DFT results

| Formula | Case | Method | Remark | Molecular E<sub>ads</sub>, negative for exothermic adsorption [eV] |
|---|---|---|---|---|
| monoclinic HfO<sub>2</sub>(001) after amination to coverages of 3.8 nm⁻² bridging NH<sub>2</sub> and 3.8 nm⁻² bridging OH | HfCl4 adsorbed on a full inhibitor layer of aniline (bound by aniline + NH2* → C6H6N* + NH3; 3.8 per nm²), less one molecule per cell,, 1.06 nm² surface unit cell | ωB97M-V//r2SCAN+rVV10 | not checked against measurements; the slab has a lower form | -2.37 |